Crystal; Symmetry; Theory; Remark; Surface energy [J/m²]
Ti3InO(1 1 1) surface; Pm-3m, #221; r²SCAN; -; 1.42
AgGaSi2As4(1 0 0) surface; I-4, #82; r²SCAN; may be polar; 0.77